DFT results

Nb$_{14}$TaSb (P4/mmm, no. 123) was studied in r2SCAN, where its Drude plasma frequency equals 5.17 eV, its rms Fermi velocity ⟨v_F²⟩^(1/2) equals 4.12 ×10⁵ m/s, its electrical resistivity times electron MFP equals 7.98 ×10⁻¹⁶ Ω m², its minimum plasma frequency equals 5.15 eV, its plasma frequency along the direction where it is highest equals 5.23 eV and its resistivity × MFP along the best axis equals 7.75 ×10⁻¹⁶ Ω m². Al$_{2}$GaIr$_{2}$NiZr$_{3}$ (Amm2, no. 38) was studied in r2SCAN, where its Zr 4d orbital occupancy per atom equals 3.0, its centroid of the occupied Zr 4d PDOS (E$_{F}$ = 0) equals -2.77 eV, its Ni 3d orbital occupancy per atom equals 8.9, its centroid of the occupied Ni 3d PDOS (E$_{F}$ = 0) equals -2.24 eV, its Ir 5d orbital occupancy per atom equals 8.0 and its centroid of the occupied Ir 5d PDOS (E$_{F}$ = 0) equals -3.26 eV.